With r²SCAN+rVV10, we obtain for the coincidence interface of Ru(0001) with two sheets of graphene (matched at 13:16 surface cells, rotated by 13.9°, graphene strained by -1% and -1%) (remark: an idealized interface; a lower structure may exist) a lowest formation energy of an interfacial Ru vacancy (against bulk Ru) of 1.23 eV and a lowest formation energy of an interfacial Ru interstitial (against bulk Ru) of 3.75 eV.